Calculated properties

Mo(110) with no preadsorbed species, band of the antisymmetric Mo-N stretch of NH2 bonded to two Mo (2 modes per cell) at the reacting site after the step N2H4 → NH2* + NH2* (N2H4 dissociates at its N-N bond), 1.1 nm² per periodic cell by r²SCAN+rVV10 (remark: such values missed their lab check in r2SCAN+rVV10; the product may have lower forms) -> harmonic wavenumber of the band's lowest mode 334 cm-1, harmonic wavenumber of the band's highest mode 341 cm-1
Lu-doped polar orthorhombic ZrO2 (Pca2₁) with Lu on 6.25% of cation sites and charge-compensating vacancies on 1.56% of O sites, (001) thin film, in-plane biaxial strain -2%, one Zr30Lu2O63 quasirandom supercell, homogeneous ferroelectric switching along the polar/spacer layer-exchange path by r²SCAN+rVV10 (remark: not checked against measurements) -> switching barrier 37.9 meV per formula unit, energy of the reversed state relative to the start, with the dopants left in place 19.1 meV per formula unit, spontaneous polarization (half the charge switched along c) 54.2 μC/cm²
Cu [Fm-3m], (111) cleavage through a layer of substitutional Bi on Cu sites, Bi in the uncleaved crystal, Bi areal density 2.01 nm⁻², i.e. 1 per 9 primitive 2D cells, uncharged cell, interlayer spacing 2.06 Å at the cut by r2SCAN -> Bader charge of Bi 0.14 e, shortest Bi-Cu distance 2.614 Å, expansion normal to the sheet 0.19 Å
Si3N4-covered Si(111), N atom (bonded to 1 H at 1.02 Å and 2 Si at 1.67 to 1.72 Å; 5.7 Å from the defect's centre; 1.5 Å into the amorphous Si3N4 from the interface) at an N vacancy (charge -1; 1.2 Å into the amorphous Si3N4 from the interface) in a stack by r²SCAN ΔSCF on HSE06 geometries (remark: atoms' shifts narrowly missed their lab check; one small model of the interface) -> core-level N 1s binding-energy shift (relative to the mean line inside the amorphous Si3N4 without the defect) -0.13 eV
amorphous indium zinc oxide with an atomic In:Zn ratio of 1:1, Zn atom (bonded to 5 O; 3.90 Å from the defect) at interstitial H (charge -1; as H on metal; nearest metals In at 1.8 Å, In at 1.9 Å, Zn at 2.9 Å, Zn at 3.0 Å and Zn at 3.2 Å) by LAK on r²SCAN geometries (remark: such values missed their lab check; a learned potential made the glass; usually not the lowest form at this charge) -> quadrupole coupling C_Q of ⁶⁷Zn -21.3 MHz
a shorted capacitor of tetragonal (P4mm) PbTiO3 (001) between Ru-ended RuAl(001) electrodes, 16 cation planes thick, ending in TiO2 below and PbO above, CsCl-type RuAl strained to fit the film, abrupt single-domain model, polarized away from the top interface by RPBE on r²SCAN+rVV10 geometries (remark: not checked against measurements; the electrode is strained by up to 8.0%; carriers spilled into the film in r2SCAN+rVV10, so barriers and fields reflect a pinned band edge, not the interface) -> out-of-plane electric field in the film (negative if it opposes the polarization) -1.7 MV/cm
the reaction Al(N(CH3)2)2(Me-amd)* → Al(N(CH3)2)2* + Me-amd* on Al/Cu-terminated θ-CuAl2(101), Me-amd: N,N'-dimethylacetamidinate by r²SCAN+rVV10//rev-vdW-DF2 (remark: this method puts whole depositions too far uphill) -> reaction energy (each species adsorbed separately) 0.14 eV
(0001) surface of AlN with three fluorine atoms for every four outermost aluminum atoms, Al atom (bonded to 2 C and Cl, and to F of the surface) of intact adsorbed AlMe2Cl, 1.00 nm⁻² coverage by HSE06 ΔSCF on r²SCAN+rVV10 geometries (remark: its lab check passed, but had no case like this; the slab has an unscreened polarization field; the slab's own field lowers the top's lines by roughly 0.55 eV against the substrate's; its calibration, in a metal, may not carry over; at best metastable, as a reacted form is lower; a bond of the surface opens) -> core-level Al 2p3/2 binding energy (from the vacuum level of the adsorbate-free surface, calibrated to one measured line) 81.18 eV
amorphous indium zinc oxide with an atomic In:Zn ratio of 5:1, O atom (of a hydroxyl; neighbours Zn at 2.04 Å (which has 4 O), In at 2.25 Å (6 O), In at 2.37 Å (6 O); H at 0.969 Å; 0.97 Å from the defect) at interstitial H (charge +1; as a hydroxyl; nearest metals Zn at 2.3 Å, Zn at 2.3 Å, In at 2.5 Å, In at 2.6 Å and In at 2.7 Å), spectral broadening 1 eV, measured ZnO peak used as the energy calibration standard by r²SCAN with a full core hole (remark: such values missed their lab check; a learned potential made the glass) -> onset of the O K-edge absorption (where the cross-section reaches 0.25 Mb) 533.46 eV, centroid of the O K-edge absorption (over 528 to 548 eV) 539.06 eV, peak energy of the O K-edge absorption (1st of 2 peaks) 535.6 eV, peak energy of the O K-edge absorption (2nd of 2 peaks) 539.4 eV
the gas-phase protolysis Sn(OH)3Cl + H2O → Sn(OH)4 + HCl by transition-state theory with Eckart tunneling on ωB97M-V//ωB97X-D3(BJ) (remark: this method missed its lab check on rates) -> log10 of the reaction probability per collision (100 °C, high-pressure limit) -10.7, log10 of the reaction probability per collision (200 °C, high-pressure limit) -9.6, log10 of the reaction probability per collision (300 °C, high-pressure limit) -8.8, log10 of the reaction probability per collision (400 °C, high-pressure limit) -8.2
reaction Ir(C2H4)2(acac)* → Ir(C2H4)2* + acac* on Ir(211) precovered with 4.4 Al per nm², 1.82 nm² cell, acac: acetylacetonate by rev-vdW-DF2 (remark: this method missed its lab check on clean surfaces' barriers; the barrier may be far too high, as the path may not begin at the reactant's lowest pose; no saddle was found on the path) -> energy of the proposed path's top relative to the gas-phase reactant -3.08 eV
Mn/Pt(100), single adatom at a close-packed step by r²SCAN+rVV10 (remark: this method missed its lab check on barriers) -> hopping barrier on the upper terrace 0.887 eV, hopping barrier along the step's foot 0.572 eV, barrier for descending the step by a hop, from its upper edge 0.984 eV, Ehrlich-Schwoebel barrier by a hop (descent saddle less terrace saddle) 0.264 eV, barrier for descending the step by exchange, from its upper edge 0.893 eV, Ehrlich-Schwoebel barrier by exchange (descent saddle less terrace saddle) 0.173 eV
structurally rearranged amorphous Si3N4 surface bearing NH2 and NH groups, one impact of a neutral 35 eV Ar atom, incident along the normal, aimed at a point 0.1 Å from the highest Si atom, on a line that passes 0.60 Å from H 0.7 Å above the top and 0.66 Å from N at the top, slab at 0 K by r2SCAN (remark: not checked against measurements; a longer run might end differently; one trajectory, not a mean; a learned potential made the glass) -> lasting energy change (of the relaxed slab and whatever left it, at rest, over the untouched slab and the free projectile) 4.73 eV
amorphous indium gallium zinc oxide with an atomic ratio of In:Ga:Zn = 2:3:1, Ga atom (neighbours O at 1.84, 1.84 and 1.85 Å; H at 1.62 Å; nearest metal Ga at 3.11 Å; 1.62 Å from the defect) at an O vacancy holding one H (charge +1; as H on metal; the missing O was bonded to 1 In and 2 Ga; nearest metals Ga at 1.8 Å, In at 2.2 Å, Ga at 2.5 Å, Ga at 3.4 Å and Ga at 3.8 Å) by LAK on r²SCAN geometries (remark: such values missed their lab check; a learned potential made the glass) -> quadrupole coupling C_Q of ⁷¹Ga 8.4 MHz, field-gradient asymmetry η 0.49
an extra B atom in amorphous Al60Ti40, in one cell, at the highest saddle of the easiest endless path, with nearby atoms Ti 2.08, Al 2.10, Al 2.13, Ti 2.14, Ti 2.14 Å away, without zero-point energy by PBEsol on rescaled r²SCAN geometries (remark: not checked against measurements; a learned potential made the glass) -> activation energy of permeation (per atom, from α-rhombohedral B) 1.03 eV, activation energy of diffusion 1.98 eV
cubic Y2O3 [Ia-3], Ge_Y-H_i, charge 0, C1 symmetry, local vibrational mode: the 2nd highest of 3, a bend or wag of H across its bond to O by RPBE at r²SCAN's lattice -> harmonic wavenumber 849 cm-1
non-crystalline InGaZnO4, O atom (bonded to 1 In and 2 Ga; 2.58 Å from the defect) at interstitial H (charge +1; as a hydroxyl; nearest metals Zn at 2.6 Å, In at 2.6 Å, Ga at 2.6 Å, In at 2.7 Å and Zn at 2.8 Å) by LAK on r²SCAN geometries (remark: such values missed their lab check; a learned potential made the glass; includes a lasting rearrangement of the glass) -> quadrupole coupling C_Q of ¹⁷O 4.81 MHz
alpha-quartz SiO2 [P3_221], F_O-Mg_Si, total magnetization (μB): 1 for q = +2, 0 for q = +1 by r2SCAN (remark: it has rearranged away from the named sites; the spin is unsure; one charge would lose its carrier to a band; such barriers missed their lab check, and real ones can be far lower) -> classical capture barrier from the configuration-coordinate curves (hole capture at charge +1) 0.45 eV
amorphous Ga-Zn oxide (Ga:Zn = 1:5), O atom (of a hydroxyl; neighbours Ga at 1.90 Å (which has 4 O), Zn at 2.19 Å (4 O), Zn at 2.41 Å (4 O); H at 0.991 Å; 0.99 Å from the defect) at interstitial H (charge +1; as a hydroxyl; nearest metals Zn at 2.4 Å, Ga at 2.5 Å, Zn at 2.6 Å, Zn at 2.6 Å and Zn at 2.8 Å) by r2SCAN (remark: not checked against measurements; a learned potential made the glass; includes a lasting rearrangement of the glass; without the cell's charged background, about 0.2 eV higher per unit of positive charge; with the core hole its sign may differ) -> initial-state O 1s binding-energy shift (relative to its element's mean in the defect-free film) 1.17 eV, initial-state O 1s binding-energy shift (relative to the same atom without the defect) 0.57 eV
polar orthorhombic (Pca21) ZrO2 with uncompensated vacancies on 3.12% of the O sites, (001) film at 0% biaxial strain, Zr32O62 cell, lowest unconstrained path found for polarization reversal in 32 formula units by r²SCAN+rVV10 -> volume per cation site (at the transition state) 33.71 Å³, theoretical band gap (at the transition state) 1.53 eV
aqueous acid attack by H3O⁺ on cluster-modeled InP (In(OH)2(H2O)-PH2) with hydrolytic In-P bond rupture, reactants plus 6 explicit H2O, etchant conc. 1 M, hydrolysis route by ωB97M-V/SMD//B3LYP-D4 (remark: this method missed its lab check; the metal has fewer neighbors than in many solids, so may react far more easily than its film; the metal may hold too few waters; ωB97M-V's barriers on metals are below measured ones) -> gas-phase electronic part of the Gibbs energy barrier at 25 °C 144.9 kJ/mol, continuum solvation part of the Gibbs energy barrier at 25 °C -44.7 kJ/mol, zero-point part of the Gibbs energy barrier at 25 °C -15.1 kJ/mol, thermal enthalpy part of the Gibbs energy barrier at 25 °C -2.7 kJ/mol, entropic (-TΔS) part of the Gibbs energy barrier at 25 °C 5.7 kJ/mol
BN [F-43m], Co on B's site, charge -1, spin 3/2, about Td symmetry, nucleus: B with 4 N at 1.50 to 1.58 Å, 2.59 Å from the atom with the most spin, mean of 12 alike by r²SCAN on HSE06 geometries (remark: in a test radical the isotropic part was over 25% off the all-electron value) -> isotropic ¹¹B hyperfine coupling a 0.00 MHz, axial ¹¹B hyperfine coupling b (A∥ = a + 2b) 1.17 MHz
homogeneous gas reaction in which Ta(C2H5)(CH3)3Cl and Zn(C2H5)2 swap ligands to yield Ta(C2H5)2(CH3)3 and Zn(C2H5)Cl by ωB97M-V//ωB97X-D3(BJ) (remark: not checked against measurements; the saddle lies below the separated products) -> activation enthalpy at 298 K (from separated reactants, singlet path) 16.7 kJ/mol
SiF2CH3_ads → SiFCH3_ads + F_ads on silicon-terminated Mo5Si3(110) by harmonic transition-state theory on r²SCAN+rVV10//rev-vdW-DF2 (remark: the same calculation in rev-vdW-DF2 missed its lab check on barriers) -> log10 of the forward rate constant in s⁻¹ (200 °C) 7.0, log10 of the forward rate constant in s⁻¹ (300 °C) 8.0, log10 of the forward rate constant in s⁻¹ (400 °C) 8.7, log10 of the backward rate constant in s⁻¹ (300 °C, per site at unit coverages) 9.0
Be-doped cubic BN (F-43m) with 1.56% of the B sites substituted (1.3×10²¹ cm⁻³), non-SOC calculation, ordered array of neutral impurities, host at its undoped r2SCAN lattice constants by HSE06 on r²SCAN geometries (remark: not checked against measurements) -> band velocity relative to the undoped band's (corrected for the array's band folding, at the Fermi surface) 0.94, spectral weight kept by the unfolded band (at the Fermi surface) 88 %, share of the band on Be (at the Fermi surface) 2.0 %, share of the band on the replaced atom before doping (at the Fermi surface) 0.3 %
amorphous indium gallium zinc oxide with an atomic ratio of In:Ga:Zn = 3:2:1, Ga atom (neighbours O at 1.83, 1.83 and 1.84 Å; H at 1.57 Å; nearest metal Ga at 2.96 Å; 1.57 Å from the defect) at interstitial H (charge -1; as H on metal; nearest metals Ga at 1.6 Å, Zn at 1.8 Å, Ga at 2.9 Å, Ga at 3.2 Å and In at 3.4 Å) by LAK ΔSCF on r²SCAN geometries (remark: not checked against measurements; a learned potential made the glass; usually not the lowest form at this charge; without the cell's charged background, about 0.2 eV higher per unit of positive charge) -> core-level Ga 2p binding-energy shift (relative to its element's mean in the defect-free film) -0.20 eV
non-crystalline Al2O3 layer over a non-crystalline InGa3Zn2O8 underlayer, Ga atom (bonded to 5 O at 1.85 to 2.29 Å; bonded to the added O; 1.4 Å into the amorphous InGa3Zn2O8 from the interface) at interstitial O (charge -2; 0.8 Å into the amorphous InGa3Zn2O8 from the interface) in a stack by PBEsol ΔSCF on HSE06 geometries (remark: atoms' shifts narrowly missed their lab check; one small model of the interface; includes a wider rearrangement of the stack; atoms move off their sites) -> core-level Ga 2p binding-energy shift (relative to the same atom without the defect) -0.77 eV, initial-state part of the Ga 2p shift (relative to the same atom without the defect) -0.71 eV, final-state (screening) part of the Ga 2p shift (relative to the same atom without the defect) -0.06 eV
gaseous Co(iPr-amd)2, name: bis(N,N'-diisopropylacetamidinato)cobalt by PBE0-D3(BJ)//ωB97X-D3(BJ) (remark: not checked against measurements) -> adiabatic ionization energy 6.39 eV
transition state for diffusion of C into the stepped Ru(10-15) surface, C coverage 1.0 × 10¹⁴ cm⁻², lowest-energy adsorption site ↔ lowest-energy subsurface site no deeper than 2.15 Å by rev-vdW-DF2 -> vibrational frequency of C in the fixed host (lower of two modes across the path) 478 cm⁻¹, vibrational frequency of C in the fixed host (higher of two modes across the path) 692 cm⁻¹
a shorted capacitor of polar (Pca21) ZrO2 (111) between Ru(0001) electrodes, 6 cation planes thick, hcp Ru strained to fit the film, abrupt single-domain model, polarization counted from cubic fluorite, with 1 O removed for each outermost cation at its top interface, at the bottom electrode by r²SCAN+rVV10 (remark: this method missed its lab check; includes any change in the interface's bonding) -> change in the electron barrier on polarization switching (pointing away from the electrode minus toward it) -0.29 eV, effective screening length -0.040 Å
H2O adsorbed on Rh(111) with a precoverage of 3.0 PF3 nm⁻², slab cell with a surface area of 1.01 nm² by RPBE//rev-vdW-DF2 (remark: the same calculation in rev-vdW-DF2 missed its lab check on clean surfaces) -> adsorption energy (negative if bound) -0.10 eV, change in adsorption energy from the clean surface (positive if weaker) -0.02 eV
missing gallium atom with 3 added H near the interface of amorphous Al2O3 on amorphous InGaZnO4, depth in a-InGaZnO4 = 2.2 Å, relative to interface 1 by TASK (remark: one site in one model; the glass itself may hold the carrier; the passivant doesn't stay bonded at the defect; the defect moves or rebonds away from this site; includes a wider rearrangement of the stack; its depth differs with its charge; the same calculation in HSE06 missed its lab check) -> transition level above valence band of amorphous InGaZnO4 (+2/0) 0.07 eV